Task: estimate the phonons alone in PBEsol, at 300 K result for tetragonal Al$_{2}$Pt$_{5}$Sc (space group I4/mmm).
Answer: electron mean free path at 300 K 20.5 nm

Task: estimate the phonons alone in r2SCAN, at 300 K result for tetragonal AuBa$_{2}$H$_{4}$ (space group I4/mmm).
Answer: electron mean free path at 300 K 15.0 nm

Q: What does phonons alone in PBEsol, at 300 K give for Ni3InPbS2 (space group R-3m)?
A: The electron mean free path at 300 K is 3.1 nm.

Q: What does phonons alone in PBEsol, at 300 K give for BaAuGe (space group P-6m2)?
A: The electron mean free path at 300 K is 2.5 nm.